First-principles data

| Crystal | Space group | Case | Theory | Remark | Substitution energy E_sub [eV] |
|---|---|---|---|---|---|
| CdZn₃S₃Se | Cm | Cl_Se, under +1.6% of biaxial strain in the (001) plane (on the ordered crystal's own axes), 1 in 4 | GGA-PBE | - | 1.04 |
| wurtzite InP | - | Cd_In, 1 in 18 | GGA-PBE | doubtful | 0.88 |
| WMo3Se2Te6 | P3m1 | Sc substituting for W, 1 in 4 | rVV10 | doubtful | -1.47 |
| ZnAl₂O₄ spinel | - | Ge_Al, 1 in 8 | rev-vdW-DF2 | doubtful: it includes the strain energy of another functional's geometry | 5.98 |